Computed values

- wurtzite GaN, iron incorporated on the gallium sublattice adjacent to scandium incorporated on the gallium sublattice, charge 0, spin 5/2, about C1 symmetry, nucleus: Sc with 4 N at 2.05 to 2.07 Å, part of the defect, 3.21 Å from the atom with the most spin: PBEsol on HSE06 geometries (remark: not checked against measurements) e²qQ/h of ⁴⁵Sc -5.45 MHz
- bixbyite Y2O3, scandium incorporated on the yttrium sublattice, charge +1, spin 1/2, on the Y site with 6 O at a mean 2.28 Å, about C1 symmetry, nucleus: Sc with 6 O at 2.07 to 2.29 Å, part of the defect, 2.29 Å from the atom with the most spin: DD-PBE0 on HSE06 geometries (remark: not checked against measurements) e²qQ/h of ⁴⁵Sc -23.2 MHz
- monoclinic HfO2 [P21/c], C on O's site next to Sc on Hf's site, charge +2, spin 1/2, on the O site with 3 Hf at a mean 2.08 Å, about C1 symmetry, nucleus: Sc with 6 O at 2.04 to 2.24 Å and 1 C at 2.65 Å, part of the defect, 2.65 Å from the atom with the most spin: PBEsol on HSE06 geometries (remark: not checked against measurements; the sign means little, as η is near 1) e²qQ/h of ⁴⁵Sc -19.6 MHz
- MgO [Fm-3m], Sc on Mg's site next to Sc on Mg's site, charge 0, spin 1, about D2h symmetry, nucleus: Sc with 6 O at 2.17 to 2.25 Å, part of the defect and with the most spin, mean of 2 alike: PBEsol on HSE06 geometries (remark: not checked against measurements; the sign means little, as η is near 1) e²qQ/h of ⁴⁵Sc 4.97 MHz